When GdRuPdSi2(100) in I-4m2 (4.1 Å film) is calculated with r²SCAN, the WF is 4.19 eV.
We ran RPBE+U on TiIn3O6 in R3 (remark: doubtful: it includes the strain energy of another functional's geometry) and found that its enthalpy of mixing ΔH_mix from the R-3c end members Ti2O3 and In2O3 is 18.50 meV atom⁻¹.
We ran PET-OMat-S (machine-learned potential) on Zr3CN2 in Immm and found that its bulk modulus is 233 GPa.
When B substituting for Ge (site 2 of 2) in Ge2PbC3 in P3m1 (1 in 8) is calculated with vdW-DF-cx, the near-Fermi-level density of states (DOS, window half-width ≈ 0.4 eV) is 0.091 states/eV per atom.
We ran PBE on a (111)-oriented film of NiTi2 (about 10 Å thick, with W for the outermost Ti) and found that its calculated energy gap is 0.00 eV.
We ran PBE on β-cobalt aluminide(110) (6.0 Å film) and found that its near-Fermi-level density of states (DOS, window half-width ≈ 0.2 eV) is 0.849 states/eV per atom.
When wurtzite gallium antimonide(11-20) in P63mc (8.5 Å film) is calculated with r²SCAN, the specific surface energy is 0.48 J/m2.
When a neutral native Zn interstitial in MgZn5O6 in P3m1 (36-atom cell) is calculated with revPBE, the calculated widest band gap in the vicinity of the Fermi level is 0.584 eV and the calculated E_LUMO − E_HOMO is 0.000 eV.